PBEsol + SOC + Landauer transport run on HCP Ti(0001)–FCC Ir(111) contact, stack given from the bottom upwards, 13:16 matched surface cells, coherency strain up to 1.4%, azimuthal misorientation 14° between successive crystals' close-packed rows (remark: the same calculation in r2SCAN missed its lab check; an idealized interface; may not be converged) finished: specific resistance = 2.21 fΩ m², electron reflection coefficient R (mean), bottom Ti side incidence = 54.1 %, electron reflection coefficient R (mean), top Ir side incidence = 83.4 %, Landauer conductance divided by cross-sectional area = 0.3104 ×10¹⁵ S/m²
r2SCAN + Landauer transport run on (312) twin interface in C11b MoSi2 (remark: this method missed its lab check on pure metals' clean boundaries; sensitive to the cell, as the crystal has few channels) finished: specific resistance = 7.36 fΩ m², mean reflection coefficient for electrons = 47.0 %, Landauer conductance divided by cross-sectional area = 0.06383 ×10¹⁵ S/m²
r2SCAN + Landauer transport run on the asymmetric 38.8° grain boundary (-8 -11 10)/(16 -5 -2) (Σ95) in fcc Cu (remark: this method missed its lab check) finished: specific resistance = 0.205 fΩ m², 1 − T̄ for electrons incident from the (-8 -11 10) grain (T̄ = mean transmission probability) = 17.7 %, 1 − T̄ for electrons incident from the (16 -5 -2) grain (T̄ = mean transmission probability) = 19.9 %, Landauer conductance divided by cross-sectional area = 0.9168 ×10¹⁵ S/m²
PBEsol + Landauer transport run on the Σ59 (7-13)[11-2] symmetric tilt grain boundary in fcc Ag (remark: the same calculation in r2SCAN missed its lab check) finished: specific resistance = 0.167 fΩ m², mean reflection coefficient for electrons = 12.8 %, Landauer conductance divided by cross-sectional area = 0.7684 ×10¹⁵ S/m²